| crystal | space group | system | theory | remark | net magnetic moment μ [μB/atom] |
|---|---|---|---|---|---|
| HfO₄V | Pmc2₁ | +0.5% uniaxial strain along [001] | DFT-PBE | - | 0.17 |
| Ba₂F₂Fe₂OS₂ | I4/mmm | - | DFT-PBE | - | 0.84 |
| AsMnTi₄ | P4/mcc | - | DFT-PBE | - | 0.00 |
| Fe5Pt3Ni2 | P4/mmm | +0.75% uniaxial strain along [100] | DFT-PBE | - | 1.65 |
| Fe₂Pd | I4/mmm | on the lattice of Fe2Ni | DFT-PBEsol | doubtful | 0.13 |
| MnTe | P63/mmc | +1% uniaxial strain along [11-20] | DFT-PBEsol | not the ground state; doubtful | 1.86 |
| Fe2Pt3 | I4/mmm | on the lattice of Fe2Ni3 | WC | - | 1.00 |
| GaLi₂Mn₃O₈ | R3̄m | at 12 GPa | DFT-PBEsol | - | 0.57 |
| MnPdSi | P6̄2m | on the lattice of NbMnSi | DFT-PBE | - | 0.92 |
| BePPr₃Se₄ | P4̄3m | - | DFT-PBEsol | - | 0.67 |
| CoRu₃ | P6̄m2 | on the lattice of CoCu3 | DFT-PBE | doubtful | 0.00 |
| GeNaNi₃Si | Imm2 | - | DFT-PBE | - | 0.00 |
| alpha-MnO₄S | - | spins ferromagnetic | DFT-r2SCAN | - | 0.83 |
| BiBrMn₂ | R3m | - | rev-vdW-DF2 | - | 0.07 |
| Mn | Im3̄m | at 9 GPa | SCAN | doubtful | 0.85 |
| Fe₂Mn₂Ni₃Pd | Pmmm | -1.5% uniaxial strain along [010] | DFT-PBE | - | 1.84 |